Calculated properties

| compound | space group | system | functional | remark | result |
|---|---|---|---|---|---|
| LiNbO2 | P63/mmc | Sn substituting for Nb, 1 in 8 | HISS | doubtful: the step to a band edge, which was taken from another method's bands, may not hold here | computed HOMO-LUMO gap 0.125 eV |
| Ti3Cr3CN5 | P3m1 | - | PBEsol+DMFT | not the ground state | largest lasting magnetic moment of any d shell in the paramagnetic regime 2.796 Bohr magnetons; largest equal-time local magnetic moment of any d shell 3.039 Bohr magnetons |
| Fe2Ir3RhPt3 | Cm | - | TM | not the ground state | net magnetization 0.7 μB per atom |
| orthorhombic Sr₃SiCl₂ | Immm, orthorhombic | - | HSE | - | formation energy per atom -1.5 eV atom⁻¹ |